Calculated properties

HISS predicts that a Ge dangling bond (backed by two O and one Ge) near the interface of GeO2 on Ge(001) (model 2) (1.1 Å into the amorphous GeO2 from interface 1, total charge 0, reaction: Ge-H + HF → Ge-F + H2) (remark: one path at one site in one model; not checked against measurements) has an initial-state energy relative to the isolated neutral passivated site and gas-phase HF of -0.13 eV, an E(TS) w.r.t. isolated passivated site (q = 0) + gas-phase HF of 1.69 eV, an energy of the final configuration relative to an isolated uncharged passivated centre and one HF molecule in vacuum of 0.28 eV and an asymptotic reaction energy (separated reactants to separated products) of -0.33 eV.

DFT-r2SCAN predicts that an O atom (bonded to 1 In, 1 Ga and 1 Zn; 2.59 Å from the defect) at interstitial H (charge -1; as a hydroxyl; nearest metals Ga at 2.4 Å, In at 2.8 Å, Zn at 2.9 Å, Zn at 3.0 Å and Ga at 3.6 Å) in amorphous phase of In-Ga-Zn-O with 3:2:1 cation stoichiometry (remark: not checked against measurements; a learned potential made the glass; it may ionize in a larger cell; metals trap two of the electrons, and in HSE06 such forms are almost never as stable as charge +1; includes a lasting rearrangement of the glass; without the cell's charged background, about 0.2 eV higher per unit of positive charge; with the core hole its sign may differ) has an O 1s binding energy shift without final-state effects, relative to the O average in the defect-free film of -0.20 eV and an O 1s BE shift (initial state only, same atom, defective minus pristine) of -0.03 eV.

HSE06-D3(BJ)//r2SCAN+rVV10 with a CCSD(T) cluster correction predicts that the etch step (*N)2(*NH)SiCl + HCl(g) + H2O(g) → (*N)(*NH)SiCl2 + *NH + H2O(g) (HCl breaking the Si-N back bond (to *N), with H2O as the proton's relay) on (0001) surface of β-Si₃N₄ terminated by Cl (6.0 nm⁻²) and NH (6.0 nm⁻²) (simulation box with 1.50 nm² in-plane area) (remark: not checked against measurements) has a coadsorption energy E_coads of both reactant molecules (negative = bound) of -0.47 eV.

transition-state theory on rev-vdW-DF2//r2SCAN+rVV10 gives the reaction Si-O-H* + InMe3 → Si-O-InMe2* + CH4 (next cycle's ligand exchange; following O-H* + SiCl4 → O-SiCl3* + HCl and then O-SiCl3* + H2O → O-SiCl2(OH)* + HCl and then O-SiCl2(OH)* + H2O → O-SiCl(OH)2* + HCl and then O-SiCl(OH)2* + H2O → O-Si(OH)3* + HCl; the grafted Si is bonded to one O of the surface) on α-cristobalite SiO₂(101) surface with 4.9 single silanol groups/nm² (simulation box cross-sectional area: 1.63 nm2) (remark: r2SCAN+rVV10 missed its lab check on barriers) a log10 of the barrier-crossing rate in s⁻¹ per vacant site from the gas phase at 100 °C and 1 Torr of 3.2, a log10 of the barrier-crossing rate in s⁻¹ per vacant site from the gas phase at 200 °C and 1 Torr of 2.7, a log10 of the barrier-crossing rate in s⁻¹ per vacant site from the gas phase at 300 °C and 1 Torr of 2.4, a log10 of the barrier-crossing rate in s⁻¹ per vacant site from the gas phase at 400 °C and 1 Torr of 2.2, a lg(k/s⁻¹) for passage over the barrier from the adsorbed state at 100 °C of 6.2 and a lg(k/s⁻¹) for passage over the barrier from the adsorbed state at 200 °C of 7.5.